Calculated properties

According to vdW-DF, Pt5Pd4Co4 (No. 87) has a D(E) averaged from about 0.4 eV below to about 0.4 eV above EF of 1.140 states/eV per atom, a near-EF spin polarization of -48.56 % and a maximum atom-resolved spin moment of 1.933 Bohr magnetons.

At the DFT (PBEsol) level, Al6N3P2As (No. 25) shows a D(E) averaged from about 0.4 eV below to about 0.4 eV above EF of 0.151 states/eV per atom.

According to r2SCAN meta-GGA, FeTi2 (No. 227) has a D(E) averaged from about 0.4 eV below to about 0.4 eV above EF of 1.003 states/eV per atom.

According to DFT (PBEsol), Ti9O17 (P-1) (-2% biaxial strain in the (010) plane) has a D(E) averaged from about 0.4 eV below to about 0.4 eV above EF of 0.462 states/eV per atom, a total energy per atom referenced to zero strain of 9.415 meV/atom and a direction-averaged in-plane stress σip (positive for tension) of -7.558 GPa.

According to revTPSS, GaAlCuCo2Ti (No. 25) (Pmm2 atomic arrangement with 0% mixed pairs) has a D(E) averaged from about 0.4 eV below to about 0.4 eV above EF of 0.587 states/eV per atom.

At the DFT (PBEsol) level, Ag6SeO6 (No. 148) ((11-20) in-plane biaxial strain of +1%) shows a D(E) averaged from about 0.4 eV below to about 0.4 eV above EF of 0.227 states/eV per atom, a total energy per atom referenced to zero strain of 0.530 meV/atom and a direction-averaged in-plane stress σip (positive for tension) of 0.733 GPa.

At the DFT-LDA level, AuCdTi4 (No. 59) shows a D(E) averaged from about 0.4 eV below to about 0.4 eV above EF of 0.945 states/eV per atom.

At the r2SCAN+SOC level, GaPt2Zr (No. 131) shows a D(E) averaged from about 0.4 eV below to about 0.4 eV above EF of 0.508 states/eV per atom.

According to HSE06 hybrid DFT, Ga4N2PAs (No. 156) (P3m1 atomic arrangement with 20% mixed pairs) has a D(E) averaged from about 0.4 eV below to about 0.4 eV above EF of 0.039 states/eV per atom.

According to DFT-LDA, WNbS2Se2 (No. 6) has a D(E) averaged from about 0.4 eV below to about 0.4 eV above EF of 0.383 states/eV per atom.

According to r2SCAN-L, GaIn6N6Sb (No. 160) has a D(E) averaged from about 0.4 eV below to about 0.4 eV above EF of 0.126 states/eV per atom.

At the r2SCAN meta-GGA level, Co4TiZr3Ge4 (No. 6) (under uniaxial strain of +2.4% in the [100] direction, other dimensions fixed) shows a D(E) averaged from about 0.4 eV below to about 0.4 eV above EF of 0.682 states/eV per atom, a total energy per atom referenced to zero strain of 6.512 meV/atom and a σ (uniaxial, tension positive) of 5.874 GPa.

According to r2SCAN+D3(BJ), Sn4S4SeTe3 (P3m1) (+2% biaxial strain in the (0001) plane, other dimensions held) has a D(E) averaged from about 0.4 eV below to about 0.4 eV above EF of 0.213 states/eV per atom, a total energy per atom referenced to zero strain of 7.358 meV/atom and a direction-averaged in-plane stress σip (positive for tension) of 2.192 GPa.

According to r2SCAN+SOC, W12MoNb2Ta (No. 69) (external pressure of 16 GPa) has a D(E) averaged from about 0.4 eV below to about 0.4 eV above EF of 0.377 states/eV per atom.

At the optB86b-vdW level, InNiZrLi (No. 129) shows a D(E) averaged from about 0.4 eV below to about 0.4 eV above EF of 0.578 states/eV per atom.

At the HSE03 level, Al2Cu6CoAg3 (No. 8) shows a D(E) averaged from about 0.4 eV below to about 0.4 eV above EF of 0.255 states/eV per atom, a near-EF spin polarization of -3.18 % and a maximum atom-resolved spin moment of 2.038 Bohr magnetons.

According to rev-vdW-DF2, GaNiZr4 (No. 124) (external pressure of 3 GPa) has a D(E) averaged from about 0.4 eV below to about 0.4 eV above EF of 1.226 states/eV per atom.

According to r2SCAN meta-GGA, PbCoZrLi (No. 93) has a D(E) averaged from about 0.4 eV below to about 0.4 eV above EF of 0.408 states/eV per atom, a near-EF spin polarization of -9.57 %, a maximum atom-resolved spin moment of 1.312 Bohr magnetons and an energy difference ΔE with respect to the F-43m ordered configuration of 130.5 meV/atom.

At the r2SCAN meta-GGA level, FeBa2O5 (No. 107) (parallel magnetic moments) (remark: doubtful: the cells may be in different spin or electronic states, so their differences needn't come from the stated change) shows a D(E) averaged from about 0.4 eV below to about 0.4 eV above EF of 0.545 states/eV per atom, a near-EF spin polarization of 47.01 % and a maximum atom-resolved spin moment of 2.003 Bohr magnetons.

At the rVV10 level, Al3P2As (No. 12) (ordered, space group C2/m) shows a D(E) averaged from about 0.4 eV below to about 0.4 eV above EF of 0.338 states/eV per atom.

According to DFT (PBEsol), SnGeSi7C3 (No. 8) ((001) in-plane biaxial strain of -4.5%) has a D(E) averaged from about 0.4 eV below to about 0.4 eV above EF of 0.240 states/eV per atom, a total energy per atom referenced to zero strain of 38.58 meV/atom and a direction-averaged in-plane stress σip (positive for tension) of -9.110 GPa.

According to r2SCAN meta-GGA, Ag2RbCsBr6 (No. 123) (P4/mmm atomic arrangement with 33% mixed pairs) (remark: doubtful: the cells may differ in a second way, such as a distortion that only some of them made, so their differences needn't come from the stated change) has a D(E) averaged from about 0.4 eV below to about 0.4 eV above EF of 0.273 states/eV per atom and an energy difference ΔE with respect to the I-4m2 ordered configuration of 0.508 meV/atom.

According to DFT (PBEsol), W3V2O12 (No. 60) has a D(E) averaged from about 0.4 eV below to about 0.4 eV above EF of 0.334 states/eV per atom, a near-EF spin polarization of 97.71 %, a Voigt–Reuss–Hill shear modulus of 33.70 GPa, a polycrystalline Young's modulus (Hill) of 86.07 GPa, a maximum atom-resolved spin moment of 1.405 Bohr magnetons and a ν (Hill average) of 0.277.

At the r2SCAN+rVV10 level, Ga4Cu4La3 (No. 217) shows a D(E) averaged from about 0.4 eV below to about 0.4 eV above EF of 0.439 states/eV per atom.

At the r2SCAN meta-GGA level, Co8Ru4W2MoNb (No. 107) shows a D(E) averaged from about 0.4 eV below to about 0.4 eV above EF of 0.785 states/eV per atom.

According to r2SCAN meta-GGA, PbSi9C2 (P3m1) has a D(E) averaged from about 0.4 eV below to about 0.4 eV above EF of 0.142 states/eV per atom.

At the HSE06 hybrid DFT level, V11Ir (Immm) shows a D(E) averaged from about 0.4 eV below to about 0.4 eV above EF of 0.914 states/eV per atom.

At the MS-PBEl level, Ta2W9Mo (P-3m1) (+1.6% biaxial strain in the (11-20) plane) shows a D(E) averaged from about 0.4 eV below to about 0.4 eV above EF of 0.395 states/eV per atom.

According to r2SCAN meta-GGA, TiY3Ca2O8 (No. 8) has a D(E) averaged from about 0.4 eV below to about 0.4 eV above EF of 0.124 states/eV per atom.

At the DFT-LDA level, TaNb2Co2Al7 (Cm) (+1.5% uniaxial strain along [010], other dimensions held) shows a D(E) averaged from about 0.4 eV below to about 0.4 eV above EF of 0.682 states/eV per atom.

At the GFN1-xTB (tight binding) level, MoW2TaSe8 (No. 44) shows a D(E) averaged from about 0.4 eV below to about 0.4 eV above EF of 0.487 states/eV per atom.

At the SOGGA level, Al5Ag6Ti (No. 65) ((001) in-plane biaxial strain of +0.5%) shows a D(E) averaged from about 0.4 eV below to about 0.4 eV above EF of 0.458 states/eV per atom.